Simulation summary

crystal; functional; interfacial work of separation [J m-2]; shortest interatomic distance across the interface [angstrom]; interfacial dipole [eV]
HgF₂(110) deposited on perovskite CaSnO₃(100); r²SCAN+rVV10; 2.04; 2.02; -1.54